Compound	Space group	Method	Remark	E_mix (ref. Mn2ClI5 and Mn2BrI5, both Amm2) [meV/atom]
Mn4BrClI10	Imm2	vdW-DF-cx	doubtful: it includes the strain energy of another functional's geometry	0.122